a 5-atom Sn cluster on Si(100)-(2×1), with one H on each dimer atom, lowest form found, unreacted with the surface by PBEsol (remark: the same calculation in r2SCAN+rVV10 missed its lab check; rests on an intact structure that is metastable against reacting with the surface) → E_frag (3 + 2 atoms, fragments adsorbed) 2.36 eV